DFT results

Formula, Symmetry, System, Method, Remark, Result
Ca₂CuFeO₃S(100) surface, "P4/nmm, No. 129", d_slab = 5.6 Å, HSE06, doubtful, theoretical band gap 0.7 eV
Pd₂Pt₈Ag, "C2/m, No. 12", -, r²SCAN, -, energy of formation 0.0 eV per atom
HfTi₃Mo₄C₈, "P2/m, No. 10", "neutral point defect Hf_Ti (site 2 of 2), relative to the pure elements, supercell of 32 atoms", MACE-MPA-0 (machine-learned potential), -, defect formation energy -0.1 eV
LiUN₂(001) surface, "I4₁/amd, No. 141", d_slab = 13.8 Å, r²SCAN, -, net moment 0.2 μB per atom
BaCa₂Au₂, "I4/mmm, No. 139", -, HSE06, -, density of states within about 0.4 eV of the Fermi level 0.569 states/eV per atom
Zr₄AuGa, "P4/mcc, No. 124", "neutral point defect V_Ga, simulation box of 24 atoms", HSE06, -, density of states within about 0.4 eV of the Fermi level 0.913 states/eV per atom
CoNi₃Cu₂(0001) surface, "P3̄m1, No. 164", d_slab = 6.1 Å, r²SCAN, -, density of states within about 0.2 eV of the Fermi level 0.934 states/eV per atom; spin polarisation near the Fermi level -81.31 %; largest spin moment on one atom 2.154 μB
Sb₂AsS₂, "C2/m, No. 12", -, HSE06+D3, -, theoretical smallest direct gap 0.827 eV